When tetragonal lutetium copper oxide (Lu₂CuO₄) (space group I4/mmm) (at the lattice parameters of La₂CuO₄) is calculated with GGA-PBEsol, the N(E) within ~0.2 eV of E_F is 0.107 states/eV per atom.

When Sc4SSe5 (space group C2/m) (+2.4% uniaxial strain along [100], other dimensions held) is calculated with GGA-PBEsol (remark: doubtful: the average over energy may be far from the value at the Fermi level itself, and can even change the other way), the N(E) within ~0.2 eV of E_F is 0.158 states/eV per atom.

When tetragonal Nb₇Ru intermetallic (space group I4/mmm) is calculated with vdW-DF-cx, the N(E) within ~0.2 eV of E_F is 0.792 states/eV per atom.

We ran WC on PtTe (space group P63/mmc) (on the lattice of MgTe) and found that its N(E) within ~0.2 eV of E_F is 0.689 states/eV per atom and its mean carrier speed at the Fermi energy is 4.778 10⁵ m/s.